Computed values

formula, system, method, remark, result
B20 RuSi, tantalum in an interstitial position (Taᵢ), r2SCAN with HSE06 band edges, "an unsure finite-size correction; a lower state may be missing; spin-orbit coupling matters here, and is left out; less sure for a partly filled d or f shell; the guest may have taken a host atom's site; this method missed its lab check", donor level (+/0) above Ev 0.66 eV; donor ionization energy (+/0) 0.08 eV
"CNH₂_ads → NH₂_ads + C_ads on TiSi₂(021) (C49 phase, Si surface termination, Miller indices for a < c < b)", -, harmonic transition-state theory on RPBE//rev-vdW-DF2, -, log10(kf/s⁻¹) at 200 °C 8.7; log10(kf/s⁻¹) at 300 °C 9.5; log10(kf/s⁻¹) at 400 °C 10.1; log10 of the backward rate constant in site⁻¹ s⁻¹ at 300 °C and unit coverages -3.4
gas-phase reaction ZnBr → Zn + Br, -, a collision-limit estimate on r2SCAN-D4//PBE0-D3(BJ), not checked against measurements, log₁₀ of the upper-bound high-pressure-limit rate coefficient in s⁻¹ at 200 °C -6.4; log₁₀ of the upper-bound high-pressure-limit rate coefficient in s⁻¹ at 300 °C -2.8; log₁₀ of the upper-bound high-pressure-limit rate coefficient in s⁻¹ at 400 °C -0.3
an O vacancy near the interface of amorphous HfO2 on monolayer WSe2, "3.5 Å into the amorphous HfO2 from interface 2, at a site bonded to 4 Hf", TASK, one site in one model; not converged with the cell's size; a lower structure may be missing; the same calculation in HSE06 missed its lab check, effective correlation energy U_eff at charge state +1 -0.65 eV
bare Ru(0001) slab, "reaction AlMe3 → AlMe2* + Me* (AlMe3 = trimethylaluminium) at a full inhibitor layer of (dimethylamino)trimethylsilane (bound by SiMe3(NMe2) → SiC5H14N* + ½ H2; 1.9 per nm²), 1.57 nm² periodic slab, gas held at 10 Pa", transition-state theory on rev-vdW-DF2//r2SCAN+rVV10, "not checked against measurements; from a constrained structure, not a true saddle; other bonds change too; the inhibitors move aside, over an unknown barrier; the top may be a constrained point on the way into the layer; with estimated vibrations", "activation energy of the reaction from the adsorbed state, from the local Arrhenius slope at 250 °C 0.52 eV; log10 of the forward rate constant from the adsorbed state (s⁻¹) at 250 °C 8.5; log10(k_rev/s⁻¹) at 250 °C 0.6; log10(r_fwd / s⁻¹) per site at 250 °C, reverse reaction neglected 0.6"
isolated Na⁰–Ca⁰ atom pair, "state: lowest found, energy reference: free atoms", scalar-relativistic Hartree-Fock, not checked against measurements, interaction energy at a separation of 1.5 Å 12.18 eV; interaction energy at a separation of 1.6 Å 9.128 eV; interaction energy at a separation of 1.8 Å 5.556 eV; interaction energy at a separation of 2 Å 3.699 eV; interaction energy at a separation of 2.2 Å 2.597 eV; interaction energy at a separation of 2.4 Å 1.825 eV
amorphous Si₃N₄ with 4.3 NH₂ and 4.3 NH per 100 Å² of surface, "bis(cyclopentadienyl)dihydridomolybdenum adsorbed, 1.16 nm² supercell", transition-state theory on HSE06-D3(BJ)//r2SCAN+rVV10, not checked against measurements; one patch of a glass that a learned potential made; the slab has a lower form, activation energy of non-dissociative desorption at 250 °C (Arrhenius) 0.88 eV; log10 k_des (k_des in s⁻¹) for desorption of the intact molecule at 150 °C 6.7; log10 k_des (k_des in s⁻¹) for desorption of the intact molecule at 250 °C 8.7; log10 k_des (k_des in s⁻¹) for desorption of the intact molecule at 350 °C 10.1; log10 k_des (k_des in s⁻¹) for desorption of the intact molecule at 450 °C 11.0
dissociation of adsorbed MoO₂F₂ into adsorbed MoO₂F and F on Mo(321), -, RPBE//rev-vdW-DF2, it probably has a faster way to split, activation energy from the adsorbed reactant 0.20 eV; apparent activation energy relative to the gas-phase reactant -3.17 eV